First-principles data

Compound & Symmetry & System & Theory & Remark & E_surf [J/m^2] \\
\hline
ordered HgS0.5Se0.5(110) & I-42d & 6.4-Å-thick slab & r²SCAN & - & 0.25 \\
ScZr2In3(100) & Cmmm & 13.2-Å-thick slab & r2SCAN-L & doubtful: it includes the strain energy of another functional's geometry & 1.15 \\
Pb5S3SeTe(100) & Imm2 & 4.3-Å-thick slab & PBEsol & - & 0.25 \\
SrAl2Te4(100) & P4/nbm & 12.3-Å-thick slab & LDA & doubtful: it includes the strain energy of another functional's geometry & 0.34 \\
Ta2NbWC3(11-20) & R3m & 4.6-Å-thick slab & r²SCAN & - & 3.17 \\
Ga2AlB2P5(010) & Cm & 3.5-Å-thick slab & HSE06 & - & 0.70 \\
K2MgGeSe4(100) & I-42m & 11.9-Å-thick slab & HSE06 & - & 0.20 \\
ZrNiGe & Pnma & (010) surface, 7.7 Å film & PBEsol & - & 2.35 \\
LaPd2Sb2(100) & P4/nmm & 7.0-Å-thick slab & PBEsol & - & 0.94 \\
LaPTe(010) & Pnma & 4.0-Å-thick slab & SevenNet-l3i5 (machine-learned potential) & - & 0.47 \\
Ti2RuCoSi2(100) & Pmn21 & 5.7-Å-thick slab & PET-OMat-S (machine-learned potential) & - & 2.30 \\
CaCu2Ge(10-10) & P63/mmc & 10.7-Å-thick slab & PET-MAD-S 1.6 (machine-learned potential) & - & 1.36 \\
Ti5Co6Ni & Immm & (001) surface, 17.8 Å film & r2SCAN+rVV10 & doubtful: it includes the strain energy of another functional's geometry & 2.68 \\
Mn2CoSn(110) & F-43m & 8.4-Å-thick slab & PBEsol & doubtful: the cells may be in different spin or electronic states, so their differences needn't come from the stated change & 1.88 \\
Ni3Au2In2(0001) & R-3m & 13.3-Å-thick slab & LDA & doubtful: it includes the strain energy of another functional's geometry & 1.40 \\
Zn5S2Te3 & I-4m2 & (100) surface, 4.1 Å film & PBEsol & - & 0.30 \\